DFT results

crystal & system & functional & remark & result \\
\hline
amorphous Al2O3 with 7.2 OH per 100 Å² of surface & H2 adsorbed on a full inhibitor layer of methanethiol (bound by MeSH + OH* → CH3S* + H2O; 4.5 per nm²), 1.11 nm² of surface per supercell & transition-state theory on r²SCAN+rVV10 & this method missed its lab check on layers' densities and losses; one patch of a glass that a learned potential made; the slab has a lower form & log10 of the prefactor of molecular desorption in s⁻¹ at 250 °C 12.9; 150 °C rate constant for desorption as the intact molecule, as log10(k/s⁻¹) 12.9; 250 °C rate constant for desorption as the intact molecule, as log10(k/s⁻¹) 12.9; 350 °C rate constant for desorption as the intact molecule, as log10(k/s⁻¹) 12.9; 450 °C rate constant for desorption as the intact molecule, as log10(k/s⁻¹) 12.8 \\
bare W(110) & H2 adsorbed on a full inhibitor layer of acetylacetone (enol) (bound by Hacac → C5H7O2* + ½ H2; 2.7 per nm²), 1.48 nm² cell & transition-state theory on r²SCAN+rVV10 & this method missed its lab check on layers' densities and losses & log10 of the prefactor of molecular desorption in s⁻¹ at 250 °C 12.3; 150 °C rate constant for desorption as the intact molecule, as log10(k/s⁻¹) 12.9; 250 °C rate constant for desorption as the intact molecule, as log10(k/s⁻¹) 12.8; 350 °C rate constant for desorption as the intact molecule, as log10(k/s⁻¹) 12.7; 450 °C rate constant for desorption as the intact molecule, as log10(k/s⁻¹) 12.6 \\
amorphous TiO2 with 4.1 OH per 100 Å² of surface & HfCl4 adsorbed on a full inhibitor layer of aniline (bound by aniline + OH* → C6H6N* + H2O; 2.7 per nm²), 1.46 nm² of surface per supercell & transition-state theory on r²SCAN+rVV10 & not checked against measurements; one patch of a glass that a learned potential made; with estimated vibrations & log10 of the prefactor of molecular desorption in s⁻¹ at 250 °C 17.8 \\
amorphous Ta2O5 with 4.7 OH per 100 Å² of surface & MoCl5 adsorbed on a full inhibitor layer of butanethiol (bound by BuSH + OH* → C4H9S* + H2O; 3.1 per nm²), less one molecule per cell,, 1.27 nm² of surface per supercell & transition-state theory on r²SCAN+rVV10 & not checked against measurements; one patch of a glass that a learned potential made; the slab has a lower form; with estimated vibrations & log10 of the prefactor of molecular desorption in s⁻¹ at 400 °C 16.9 \\